{"formula": "unsupported (01-12) slab of corundum-type α-Ga2O3 (space group R-3c) containing 8 cation layers", "case": "orientation given for a 5.0 × 5.0 × 13.4 Å bulk cell, each surface carrying 3 adsorbed H2O per 27 Å²", "xc": "PBEsol on r²SCAN+rVV10 geometries", "remark": "not checked against measurements", "energy relative to the bulk β (C2/m) phase and free H2O at 0 K [meV per cation]": -128.7, "energy of the crystal that it was cut from relative to the bulk β (C2/m) phase [meV per cation]": 24.7}